DFT results

Calculations on P6_3mc InN with a substitutional C_In concentration of 8.9×10²⁰ cm⁻³ (2.78% of In sites) (periodic array of neutral dopants, at the undoped r2SCAN lattice, site symmetry m, no spin-orbit coupling) with r2SCAN meta-GGA (remark: not checked against measurements) yield an EF − EC (undoped host with the same number of electrons in jellium) of 1.585 eV.